Computed values

## α-cristobalite SiO2(101) with 4.9 single silanols per nm², C atom (bonded to 2 H, O and C; one of 5 alike) of intact adsorbed Nb(OEt)5, coverage 0.61 per nm²
r2SCAN+rVV10 results
d(C–H): 1.10 angstrom
d(C–O): 1.40 angstrom
interatomic distance between bonded C atoms: 1.52 angstrom
vertical distance above the highest heavy atom of the adsorbate-free surface: 2.6 angstrom